Within LDA, a neutral Zn self-interstitial in Hg3S4Se2Zn3 [Cm] (36-atom simulation cell, with respect to the elemental phases) (remark: doubtful: it includes the strain energy of another functional's geometry) is found to have a ΔEf of 1.38 eV.
Within HSE06, a neutral H interstitial defect in Ag2SeTe2 [P-1] (30-atom simulation cell, with respect to the elemental phases) (remark: doubtful: it includes the strain energy of another functional's geometry) is found to have a ΔEf of 0.75 eV.
A neutral W-on-Ta antisite defect in AlTaW6 [P4/mmm] (32-atom simulation cell, with respect to the elemental phases) was studied in PBEsol, where its ΔEf equals 0.11 eV.
A neutral Co-on-Mg antisite defect in AlCo2Ir2MgTi2 [P-4m2] (32-atom simulation cell, with respect to the elemental phases) was studied in GAM (remark: doubtful: it includes the strain energy of another functional's geometry), where its ΔEf equals 0.55 eV.
A neutral Mg self-interstitial in In7Mg [Fm-3m] (in the magnesium-rich limit, using a cell of 32 atoms) was studied in optPBE-vdW (remark: doubtful: it includes the strain energy of another functional's geometry), where its ΔEf equals 1.09 eV.
Within rev-vdW-DF2, a neutral Se-on-Te antisite defect (4-fold site) in BaSeTe [Imm2] (36-atom simulation cell, with respect to the elemental phases) (remark: doubtful: it includes the strain energy of another functional's geometry) is found to have a ΔEf of 0.07 eV.
Within r2SCAN+D3(BJ), a neutral O vacancy (next to 1 Si) in Cd4GeSiO8 [P2/m] (28-atom cell, from the pure elements) (remark: doubtful: it includes the strain energy of another functional's geometry) is found to have a ΔEf of 4.42 eV.
A neutral Pd monovacancy (site 1 of 3) in Fe4Pd3Pt [Cmmm] (32-atom simulation cell, with respect to the elemental phases) was studied in BEEF-vdW (remark: doubtful: it includes the strain energy of another functional's geometry), where its ΔEf equals 1.91 eV.
Within r2SCAN+rVV10, a neutral Co-on-Sc antisite defect in Co4ScZn [F-43m] (24-atom simulation cell, with respect to the elemental phases) (remark: doubtful: it includes the strain energy of another functional's geometry) is found to have a ΔEf of 2.13 eV.
A neutral H self-interstitial in BeH2 [I-42d] (in the beryllium-rich limit, using a cell of 48 atoms) was studied in r2SCAN, where its ΔEf equals 2.81 eV.
Within LDA, a neutral As vacancy (site 1 of 4) in Ga3BAs4 [P1] (32-atom cell, from the pure elements) (remark: doubtful: it includes the strain energy of another functional's geometry) is found to have a ΔEf of 2.90 eV.
A neutral Zn monovacancy (4-fold site) in Au4Ba2GaZn3 [P-4m2] (30-atom simulation cell, with respect to the elemental phases) was studied in HSE06 (remark: doubtful: it includes the strain energy of another functional's geometry), where its ΔEf equals 0.65 eV.
Within r2SCAN+D3(BJ), a neutral O self-interstitial in CaMo2O4 [Cmcm] (42-atom simulation cell, with respect to the elemental phases) is found to have a ΔEf of -1.14 eV.
Within MACE-MPA-0 (machine-learned potential), a neutral Cr monovacancy (14-fold site) in Cr3N4Nb4W [Amm2] (24-atom simulation cell, with respect to the elemental phases) is found to have a ΔEf of 2.42 eV.
A neutral Ti-on-Hf antisite in Hf6TiN7 [R-3] (28-atom cell, from the pure elements) was studied in r2SCAN (remark: doubtful), where its ΔEf equals -0.07 eV.
A neutral O monovacancy (next to 1 Ta) in FeO6Ta2 [C2/m] (36-atom simulation cell, with respect to the elemental phases) was studied in r2SCAN (remark: doubtful: it includes the strain energy of another functional's geometry), where its ΔEf equals 6.59 eV.